crystal	symmetry	functional	result
cesium potassium sodium sulfide (CsKNa₂S₂)	#99	MS0	harmonic average of the effective mass of holes over crystal directions 1.512 mₑ
Pb₃SnSTe₃	#160	HSE06	calculated bandgap 0.71 eV